Calculated properties

HSE06 gives Mg on Zr's site next to N on O's site in monoclinic ZrO2 (P21/c) (charge +2, spin 1/2, on the O site with 3 Zr at a mean 2.09 Å, about C1 symmetry, nucleus: Zr with 7 O at 2.04 to 2.47 Å, 3.54 Å from the atom with the most spin) (remark: the isotropic part lacks core polarization) an axial hyperfine parameter b of ⁹¹Zr (defined by A∥ = a + 2b) of -0.96 MHz.